Computed values

crystal  case  theory  remark  r(Si_attacked···Si_leaving) [Å]  d(Si–S) between the attacked atom and the S from the molecule [Å]  d(S_molecule–H_transferred) [Å]  r(leaving Si···transferred H) [Å]
hydrogenated amorphous SiC with 42 atomic percent hydrogen (simulated as Si$_{40}$C$_{44}$H$_{60}$)  reaction Si-Si + H2S → Si-SH + H-Si of one molecule with one Si-Si bond, at one 2.4 Å bond picked for a low transition state, with the attacked Si bonded to 3 C and 1 Si, and the leaving Si to 3 C and 1 Si at angles of 96°, 101° and 118° to the bond, with the molecule beside it, before it reacts  r2SCAN+rVV10  the glass is a bond-switching model  2.40  4.41  1.35  4.58